First-principles data

Compound, Case, Theory, Remark, Computed highest occupied to lowest unoccupied eigenvalue gap [eV]
hexagonal GST-147, "Nb-on-Sb substitution (Nb(Sb)) (site 2 of 2), 1 in 16", PBE0, doubtful, 0.811